First-principles data

compound & system & functional & remark & result \\
\hline
MoH2(cyclo[CCHCHCHCH])Cp adsorbed on Si-terminated Mo3Si(110) & - & rev-vdW-DF2 & - & Bader net charge Q$_{ads}$ -0.85 e; adsorption-induced work function shift Δφ for a surface area of 2.03 nm² per adsorbate -0.49 eV; wavenumber of the stiffest harmonic adsorbate mode 3159 cm-1 \\
SiH4 adsorbed on chlorinated α-Al2O3(0001), with 5.1 terminal Cl and 5.1 bridging OH per nm² & molecularly adsorbed at 0.73 per nm² & r2SCAN+rVV10 & - & sum of the net atomic Bader charges over the adsorbate 0.02 e; VL shift upon adsorption -0.19 eV \\
NbCl$_5$-adsorbed hydroxylated anatase TiO$_2$ (001) surface, 4.7 terminal OH groups/nm² & molecularly adsorbed at 0.78 per nm² & r2SCAN+rVV10 & the real surface's reconstruction is left out & sum of the net atomic Bader charges over the adsorbate -0.08 e; VL shift upon adsorption 0.48 eV \\
Ti(CH3C(CH2)CH3)I3 adsorbed on Al-terminated γ-TiAl(110) & - & rev-vdW-DF2 & some starts fell apart, so it may be short-lived & Bader net charge Q$_{ads}$ -2.11 e; adsorption-induced work function shift Δφ for a surface area of 1.37 nm² per adsorbate 0.23 eV; wavenumber of the stiffest harmonic adsorbate mode 3001 cm-1 \\
atomic Ru adsorbed on Ru(0001) precovered with 5.9 I per nm² & 1.02 nm² cell & rev-vdW-DF2 & - & Bader net charge Q$_{ads}$ 0.11 e; work function change upon adsorption, ΔΦ 0.02 eV; wavenumber of the stiffest harmonic adsorbate mode 203 cm-1 \\
CCHCHCHC/C49-TiSi$_2$(021) (Si-terminated, a < c < b) & - & rev-vdW-DF2 & - & Bader net charge Q$_{ads}$ -3.67 e; adsorption-induced work function shift Δφ for a surface area of 1.36 nm² per adsorbate -0.41 eV; wavenumber of the stiffest harmonic adsorbate mode 3053 cm-1 \\
cyclo[CH(SiI$_2$)CHCHCHCH] adsorbate on IrSi(011) with Si termination (axes b < a < c) & - & rev-vdW-DF2 & some starts fell apart, so it may be short-lived & Bader net charge Q$_{ads}$ -0.75 e; adsorption-induced work function shift Δφ for a surface area of 1.57 nm² per adsorbate -0.39 eV; wavenumber of the stiffest harmonic adsorbate mode 3099 cm-1 \\
SiClF$_2$ on the mixed nickel/silicon-terminated NiSi (111) surface & - & rev-vdW-DF2 & - & Bader net charge Q$_{ads}$ -0.29 e; adsorption-induced work function shift Δφ for a surface area of 1.16 nm² per adsorbate 0.43 eV; wavenumber of the stiffest harmonic adsorbate mode 886 cm-1 \\
SiHCl$_3$ on amorphous SiO$_2$ with 4.1 Si-CH$_3$ groups/nm² & molecularly adsorbed at 0.69 per nm² & r2SCAN+rVV10 & one small patch, and a learned potential made the glass & sum of the net atomic Bader charges over the adsorbate 0.01 e; VL shift upon adsorption 0.12 eV \\
Mo(CH$_3$C(O)CHC(CH$_2$)O) adsorbate on the Mo(111) slab & - & rev-vdW-DF2 & - & Bader net charge Q$_{ads}$ -1.77 e; adsorption-induced work function shift Δφ for a surface area of 1.2 nm² per adsorbate -0.45 eV; wavenumber of the stiffest harmonic adsorbate mode 3081 cm-1 \\
SiClN(C(CH$_3$)(NCH$_3$))(CH$_3$) adsorbed on Si-terminated CoSi$_2$(111) & - & rev-vdW-DF2 & - & Bader net charge Q$_{ads}$ -0.19 e; adsorption-induced work function shift Δφ for a surface area of 1.12 nm² per adsorbate -1.39 eV; wavenumber of the stiffest harmonic adsorbate mode 3072 cm-1 \\
Ti(HN(CH3)2)(N(CH3)2)2(NH2)Cp adsorbed on N/Ti-terminated TiN(100) & - & rev-vdW-DF2 & - & Bader net charge Q$_{ads}$ -0.68 e; adsorption-induced work function shift Δφ for a surface area of 1.34 nm² per adsorbate -0.51 eV; wavenumber of the stiffest harmonic adsorbate mode 3410 cm-1 \\
HfF$_4$ on 4H-SiC(0001) terminated by one OH group per surface Si atom & molecularly adsorbed at 1.02 per nm² & r2SCAN+rVV10 & an idealized termination & sum of the net atomic Bader charges over the adsorbate -0.08 e; VL shift upon adsorption 1.65 eV \\
Cl$_2$ adsorbed on silicon (100)-(2×1) terminated with one Cl per dimer atom & molecularly adsorbed at 0.85 per nm² & r2SCAN+rVV10 & at best metastable, as a reacted form is lower in r2SCAN+rVV10 & sum of the net atomic Bader charges over the adsorbate 0.00 e; VL shift upon adsorption 0.02 eV \\
RuCp2 adsorbed on amorphous Si2N2O with 1.7 NH2, 3.4 OH and 3.4 NH per nm² & molecularly adsorbed at 0.85 per nm² & r2SCAN+rVV10 & one small patch, and a learned potential made the glass; the surface is metastable, as it has a lower form & sum of the net atomic Bader charges over the adsorbate 0.05 e; VL shift upon adsorption -0.43 eV \\
SiH2(NMe2)2 adsorbed on fluorinated monoclinic HfO2(-111), with 18.3 F per nm² & molecularly adsorbed at 0.76 per nm² & r2SCAN+rVV10 & the surface is metastable, as it has a lower form; a bond of the surface opens & sum of the net atomic Bader charges over the adsorbate 0.24 e; VL shift upon adsorption -1.99 eV \\
CH$_3$NC(CH$_3$)NCHO on the (111) surface of copper & - & rev-vdW-DF2 & - & Bader net charge Q$_{ads}$ -0.55 e; adsorption-induced work function shift Δφ for a surface area of 0.9 nm² per adsorbate -1.58 eV; wavenumber of the stiffest harmonic adsorbate mode 3072 cm-1 \\
Al(CH$_3$)$_2$/RuAl(100) (Al-terminated) & - & rev-vdW-DF2 & - & Bader net charge Q$_{ads}$ 0.36 e; adsorption-induced work function shift Δφ for a surface area of 1.07 nm² per adsorbate -0.01 eV; wavenumber of the stiffest harmonic adsorbate mode 2990 cm-1 \\
HfCpNCl2 adsorbed on Hf/N-terminated HfN(100) & - & rev-vdW-DF2 & the program warned about an electronic state & Bader net charge Q$_{ads}$ -1.40 e; adsorption-induced work function shift Δφ for a surface area of 1.03 nm² per adsorbate 0.83 eV; wavenumber of the stiffest harmonic adsorbate mode 3159 cm-1 \\
AlCl3 adsorbed on hydroxylated wurtzite ZnO(10-10), with 3.0 terminal OH, 3.0 bridging OH and 3.0 H2O per nm² & coverage 0.75 per nm², intact & r2SCAN+rVV10 & a bond of the surface opens & sum of the net atomic Bader charges over the adsorbate 0.12 e; VL shift upon adsorption 0.95 eV \\
CH$_3$CH adsorbed on the Al-terminated θ-CuAl$_2$(001) surface & - & rev-vdW-DF2 & - & Bader net charge Q$_{ads}$ -1.39 e; adsorption-induced work function shift Δφ for a surface area of 1.46 nm² per adsorbate -0.06 eV; wavenumber of the stiffest harmonic adsorbate mode 2959 cm-1 \\
InCl$_3$ on the bare rhodium (111) surface & molecularly adsorbed at 1.01 per nm² & r2SCAN+rVV10 & at best metastable, as a reacted form is lower in r2SCAN+rVV10 & sum of the net atomic Bader charges over the adsorbate -0.42 e; adsorption-induced work function change 0.05 eV \\
MoNF$_2$ bound to the (001) face of β-Mo$_2$N terminated by both molybdenum and nitrogen & - & rev-vdW-DF2 & - & Bader net charge Q$_{ads}$ -1.04 e; adsorption-induced work function shift Δφ for a surface area of 1.08 nm² per adsorbate 0.18 eV; wavenumber of the stiffest harmonic adsorbate mode 862 cm-1 \\
AlI$_4$ on the mixed aluminum/scandium-terminated Al$_3$Sc (111) surface & - & rev-vdW-DF2 & some starts fell apart, so it may be short-lived & Bader net charge Q$_{ads}$ -0.72 e; adsorption-induced work function shift Δφ for a surface area of 1.16 nm² per adsorbate 0.43 eV; wavenumber of the stiffest harmonic adsorbate mode 360 cm-1 \\